DFT results

InAlCu₂F₈ (Immm, no. 71) by BLYP (remark: doubtful: the cell and its end members may not have kept one structure) → energy of mixing from CuInF4 and CuAlF4 in the Cmmm structure 7.528 meV/atom